Simulation summary

crystal  symmetry  case  experimental value  theory  remark  result
aluminum arsenate (AlAsO4)  No. 63  -  AlAsO4 (P3121): formation enthalpy = -1431.1 kJ/mol (298.15 K)  rSCAN  doubtful: it includes the strain energy of another functional's geometry  heat of formation -2.11 eV/atom
Ca6CTeCl6  No. 123  -  -  GGA-PBEsol  -  cell volume per atom 25.6 Å^3/atom
FeAsP  P2/m  on the lattice of RuAsP  -  HSE  -  calculated band-gap energy 1.12 eV
Ta5Au  C2/m  -  -  PET-OMAD-S (machine-learned potential)  without LO-TO splitting  top zone-centre optical mode 172 cm-1